CaZnGe<sub>2</sub> (space group R-3m); AM05 (remark: doubtful); ⟨v<sub>F</sub>⟩ 5.919 10⁵ m/s
InGa2BAs4 (space group R3m); r²SCAN (remark: without LO-TO splitting); maximum zone-center phonon frequency (no LO-TO splitting) 630 cm-1
NbPt<sub>2</sub>Se<sub>4</sub>Te<sub>2</sub> (space group C2/m); GGA-PBEsol; electronic DOS in a window of about ±0.2 eV centered on the Fermi energy 0.811 states/eV per atom
Mg<sub>2</sub>Al<sub>2</sub>S<sub>2</sub>Se<sub>3</sub> (space group P-3m1), uniaxial strain ∥ [1-100]: -3%; rVV10 (remark: without LO-TO splitting); maximum zone-center phonon frequency (no LO-TO splitting) 549 cm-1
BiSc<sub>3</sub>Te<sub>6</sub> (space group R3m); SCAN0; calculated band gap E<sub>g</sub> 1.5 eV
ordered HgSn<sub>0.5</sub>Ge<sub>0.5</sub>P<sub>2</sub> (space group I-4); PET-OMat-S (machine-learned potential); cell volume per atom 25 Å^3/atom
LaBiAl<sub>2</sub>O<sub>6</sub> (space group R3), +3% (0001) biaxial strain; GGA-PBEsol (remark: without LO-TO splitting); maximum zone-center phonon frequency (no LO-TO splitting) 680 cm-1
LuNi<sub>2</sub>Si<sub>2</sub> (space group I4/mmm), ε = +2% along [100], all other strain components zero; PET-OMat-S (machine-learned potential) (remark: without LO-TO splitting); maximum zone-center phonon frequency (no LO-TO splitting) 424 cm-1
AgFeI4 (space group I-4); r²SCAN (remark: not the ground state); magnetic moment 0.8 μB per atom
GeSi<sub>5</sub>C<sub>5</sub>Sn (space group P3m1), -0.8% (0001) biaxial strain; PET-MAD-S 1.6 (machine-learned potential) (remark: without LO-TO splitting); maximum zone-center phonon frequency (no LO-TO splitting) 912 cm-1
gamma′-Pt<sub>3</sub>Al, -2.4% (001) biaxial strain; HSE06 (remark: doubtful); elastic strain energy 20.14 meV per atom
LiHfPtTl (space group F-43m); GGA-PBEsol; calculated band gap E<sub>g</sub> 1.0 eV